First-principles data

Within LAK on r²SCAN geometries, an In atom (bonded to 5 O; to 6 O without the defect; 3.72 Å from the defect) at an O vacancy (charge +2; the missing O was bonded to 4 In; nearest metals In at 2.0 Å, In at 2.2 Å, In at 2.5 Å, Ga at 3.2 Å and In at 3.5 Å) in a-In-Ga-O (cation ratio In:Ga = 1:2) (remark: such values missed their lab check, which had only other elements; a learned potential made the glass; includes a lasting rearrangement of the glass) is found to have a ¹¹⁵In nuclear quadrupole coupling constant (C_Q) of -407 MHz.
Within ωB97M-V//r²SCAN+rVV10, the reaction Ru(tmm)(CO)3 → Ru(tmm)(CO)2* + CO (Ru(tmm)(CO)3 = tricarbonyl(trimethylenemethane)ruthenium) at a full inhibitor layer of benzoic acid (bound by PhCOOH + NH2* → C7H5O2* + NH3; 4.3 per nm²), less one molecule per cell, on non-crystalline Si3N4 with 4.3 surface NH2 and 4.3 surface NH per square nanometer (1.16 nm² cell) (remark: not checked against measurements; a higher saddle may lie on the way; from a constrained structure, not a true saddle; its edge-sharing tetrahedra may be unusually reactive; one patch of a glass that a learned potential made; the slab has a lower form) is found to have a transition-state level, with the zero of energy at the separated reactants of 2.17 eV, an energy barrier with respect to the adsorbed state of 2.82 eV and an increase in TS energy caused by the inhibitor, relative to the uninhibited surface, each at its best site of 1.32 eV.
Within DFT-r2SCAN, an In atom (with a share of the trapped electrons; neighbours O at 2.07, 2.12, 2.32 and 2.51 Å; nearest metal In at 2.74 Å; 2.64 Å from the defect) at interstitial H (charge -1; as a hydroxyl; nearest metals In at 2.6 Å, Ga at 2.7 Å, In at 2.8 Å, In at 2.9 Å and In at 2.9 Å) in a-In–Ga–Zn–O with cation ratio In:Ga:Zn = 2:2:1 (remark: such values missed their lab check, which had only other elements; a learned potential made the glass; the structure isn't a minimum in HSE06; metals trap two of the electrons, and in HSE06 such forms are almost never as stable as charge +1; includes a lasting rearrangement of the glass) is found to have a ¹¹⁵In nuclear quadrupole coupling constant (C_Q) of -468 MHz and an electric-field-gradient (EFG) asymmetry η of 0.35.
Within ωB97M-V//ωB97X-D3(BJ), electron ionization of gaseous CdCl with loss of a neutral chlorine atom to leave Cd⁺ + 2e⁻ (remark: not checked against measurements) is found to have a minimum energy thermochemically required for the reaction at 0 K of 10.80 eV.
An interstitial Co atom in zinc-blende SeZn was studied in r²SCAN with HSE06 band edges (remark: a lower state may be missing; such peaks were too low in GaN), where its luminescence band maximum for radiative capture of an electron by the defect with charge +2 equals 1.43 eV.
Within DFT (LDA), cation-codoped polar orthorhombic ZrO2 containing Sc (9.38% of cation sites) and V (9.38% of cation sites) (stress-free, one quasi-random Zr26Sc3V3O64 cell, single domain, axis 1 the long one and 3 along the polarization as counted from fluorite) (remark: not checked against measurements) is found to have a piezoelectric coefficient d31 of -22.7 pm/V, a piezoelectric coefficient d32 of -2.8 pm/V, a piezoelectric coefficient d15 of -17.9 pm/V and a piezoelectric coefficient d24 of 2.7 pm/V.
Within transition-state theory on rev-vdW-DF2//r²SCAN+rVV10, the reaction C6H13S* + H2O → HexSH + OH* at a full inhibitor layer of hexanethiol (bound by HexSH → C6H13S* + ½ H2; 5.7 per nm²) on clean Ru(0001) (1.57 nm² cell, gas at 10 Pa) (remark: r2SCAN+rVV10 missed its lab check on layers' densities and losses) is found to have an Arrhenius-form activation energy for release of the gaseous product from the surface at 250 °C of 1.52 eV and a log10 k in s⁻¹ for the product desorption step at 250 °C of 4.6.
A defect pair of an interstitial H atom and an interstitial H atom in hexagonal La2O3 (charge -1, spin 1/2, about C2 symmetry, nucleus: La with 7 O at 2.35 to 2.87 Å and 1 H at 2.66 Å, 4.78 Å from the atom with the most spin, mean of 2 alike) was studied in r²SCAN on HSE06 geometries (remark: this charge is never the stable one; the isotropic part lacks core polarization), where its ¹³⁹La isotropic hyperfine coupling constant equals 25.1 MHz and its b(¹³⁹La) (A∥ = a_iso + 2b) equals 3.52 MHz.
La-substituted polar orthorhombic Hf0.5Zr0.5O2 with La on 6.25% of cation sites and 1.56% of the O sites vacant to compensate it ((001) film at +2% biaxial strain, one quasi-random Hf15Zr15La2O63 cell, single domain, axis 1 the long one and 3 along the polarization as counted from fluorite) was studied in r²SCAN+rVV10 (remark: not checked against measurements), where its stiffness matrix element C44 equals 81 GPa, its stiffness matrix element C55 equals 61 GPa and its stiffness matrix element C66 equals 91 GPa.
Within DFT-r2SCAN, 1/3[-12-10](10-10) slip in AlN in P6_3mc, #186 (between atomic planes 1.79 Å apart, with 2×10²⁰ free electrons per cm³) (remark: not checked against measurements) is found to have a γus (normal relaxation only) of 2738 mJ/m², a position of the unstable stacking fault as a fraction of the slip vector (normal relaxation only) of 0.5 and a theoretical shear strength from the maximum slope of the γ-surface slip path, with relaxation only perpendicular to the slip plane of 28.21 GPa.
Within ωB97X-D3(BJ), the abstraction reaction TaI5 + SiCl3 → TaI4 + SiCl3I in the gas phase is found to have a molar reaction entropy ΔrS at T = 298 K and p = 1 bar of 10.3 J/(mol K) and a ΔZPE of reaction of 2.0 kJ mol⁻¹.
Within LAK + Boltzmann transport with a constant mean free path, BaNiSn3 in I4mm (r2SCAN structure) (remark: not checked against measurements) is found to have a transverse orbital magnetoresistance ratio averaged over three axes for field times mean free path of 100 T nm of 2.1 %, a transverse orbital magnetoresistance ratio averaged over three axes for field times mean free path of 1000 T nm of 46 %, an orbital magnetoresistance with field parallel to current (average of three axes, B times mean free path = 100 T nm) of 1.3 % and an orbital magnetoresistance with field parallel to current (average of three axes, B times mean free path = 1000 T nm) of 20 %.
Within PBE0-D3(BJ)//ωB97X-D3(BJ), RuOI2 → RuI2 + O (gas phase) (remark: not checked against measurements; a ground state's spin is unsure) is found to have a BDE at 0 K of 4.22 eV.
Within r²SCAN+rVV10, one Rh atom on free-standing monolayer 1H-MoTe2 with O in place of one Te of the upper face (at the transition state for passing through) is found to have a height above the mid-plane of the sheet of -2.26 Å, a QB(Rh) of -0.41 e, a local magnetic moment on the Rh atom from Hirshfeld partitioning of 0.24 μB, a total spin moment M_tot of 1 μB, a minimum Rh–Mo distance of 2.42 Å and a minimum Rh–Te distance of 2.44 Å.
Within RPBE on rescaled r²SCAN geometries, an interstitial O atom in NTa in P-6m2, #187 (most stable site, O next to 3 Ta and 6 N, O taken from O2 gas) (remark: not checked against measurements) is found to have a solution energy E_sol excluding zero-point energy of 0.59 eV and a solution energy E_sol with r²SCAN ZPE of 0.68 eV.
Within HSE06-D3(BJ)//r²SCAN+rVV10, MoO2Cl2 adsorbed on Si(100)-(2×1) surface with one OH and one H per dimer and all OH groups aligned on one side of the row (1.18 nm² cell) (remark: not checked against measurements) is found to have a molecular ΔE_ads (negative for binding) of -1.05 eV.
Within DFT-r2SCAN, fluorine interstitial at the coincident-site interface joining the tetragonal polymorph of MoSi2(110) to the Ti-terminated TiN(111) face (most stable interstitial site, one solute atom per 0.71 nm², matched at 4:9 surface cells, rotated by 0.1°, TiN strained by 0.9% and 0.6%) (remark: not checked against measurements; an idealized interface, with no sites tried inside the TiN) is found to have a segregation energy from the MoSi2 lattice interior, interstitial reference site (negative = stable segregation) of -4.29 eV.
Within PBE0-D3(BJ) on r²SCAN+rVV10 geometries, one He atom in organosilicate glass (SiCOH) with one methyl group to each Si (modelled as Si22C22O33H66) (at one cell's lowest site, centred 2.59 Å from the nearest atom of the undisturbed glass, closest contact He to H 2.62 Å) (remark: not checked against measurements; the glass is a bond-switching model) is found to have a gas insertion energy E_ins (w.r.t. the free gas, negative for binding) of -0.04 eV.
Within ωB97M-V/SMD//B3LYP-D4, the Si-N bond-breaking reaction in wet etching of silicon nitride by aqueous H3PO4 plus H3O⁺ (cluster model Si(OH)3-NHSiH3) (3 further explicit waters, etchant at 1 mol/L, its parts already together, associative path) (remark: this method missed its lab check; the change with temperature is unreliable; ωB97M-V's Si-N barriers are far below those from measured etch rates) is found to have an activation free energy at 80 °C (largest rise from the reactants or any earlier minimum) of 43.7 kJ mol⁻¹, a log10 of the per-bond transition state theory rate in s⁻¹ at 80 °C with 1 M preformed etchant complex of 6.4, an activation free energy at 160 °C (largest rise from the reactants or any earlier minimum) of 60.7 kJ mol⁻¹ and a log10 of the per-bond transition state theory rate in s⁻¹ at 160 °C with 1 M preformed etchant complex of 5.6.
gaseous WCpH2 (name: (cyclopentadienyl)dihydridotungsten) was studied in r²SCAN-D4//ωB97X-D3(BJ) (remark: not checked against measurements), where its vertical electron detachment energy of the anion equals 1.07 eV.
the second transition state in the aqueous cleavage of the Ga-O bond of Ga(OH)2(H2O)-OZn(OH)(H2O)2 (a cluster model of an oxide of In, Ga, Zn or Sn, such as IGZO or ITO) by H3PO4 (3 further explicit waters, etchant at 1 mol/L, a path on which the metal first binds the new group; at this point: Ga-O breaks) was studied in B3LYP-D4/C-PCM, where its Ga–O distance to the leaving group equals 3.090 Å and its imaginary frequency magnitude equals 107 1/cm.
A Cl atom (bonded to 3 W of the surface; one of 3 alike) of reacted SiCl4 (split into ClSi (on W) and 3 × Cl (on W)) on clean W(110) (coverage 0.88 per nm²) was studied in r²SCAN ΔSCF on r²SCAN+rVV10 geometries (remark: not checked against measurements; other products may be lower), where its ΔBE(Cl 2p3/2) vs. Cl bonded to Si in SiCl4(g) (adsorbate-free surface work function Φ added) equals -2.27 eV, its Cl 2p3/2 binding-energy shift excluding final-state relaxation, relative to Cl bound to Si in gaseous SiCl4 and aligned to the vacuum level by adding the adsorbate-free work function equals 1.06 eV and its core-hole screening part of the Cl 2p3/2 CLS relative to Cl bonded to Si in an isolated SiCl4 molecule, with the pre-adsorption surface work function added to the binding energy equals -3.33 eV.
An In atom (bonded to 6 O at 2.08 to 2.58 Å) in InGaZnO4 (amorphous) (defect-free, quenched sample 3) was studied in DFT-r2SCAN (remark: such values missed their lab check, which had only other elements; a learned potential made the glass), where its ¹¹⁵In nuclear quadrupole coupling constant (C_Q) equals 401 MHz and its electric-field-gradient (EFG) asymmetry η equals 0.60.
polar orthorhombic Hf0.5Zr0.5O2 with Ce substituting for 6.25% of the cations ((111) film at 0% biaxial strain, one quasi-random Hf15Zr15Ce2O64 cell, single domain, axis 1 the long one and 3 along the polarization as counted from fluorite) was studied in DFT (LDA) (remark: not checked against measurements), where its stiffness matrix element C44 equals 88 GPa, its stiffness matrix element C55 equals 91 GPa and its stiffness matrix element C66 equals 129 GPa.